| Formula | Theory | Remark | Result |
|---|---|---|---|
| gaseous MoHCl3 | ωB97M(2)//PBE0-D3(BJ) | - | relative energy of the broken-symmetry singlet (triplet = 0) 34.9 kJ/mol |
| the reaction SiH2OCH3* → CH3O* + SiH2* on Si-terminated TaSi2(10-12) | optB88-vdW//rev-vdW-DF2 | the same calculation in rev-vdW-DF2 missed its lab check; the surface itself rearranges | transition-state energy relative to the adsorbed reactant 0.27 eV |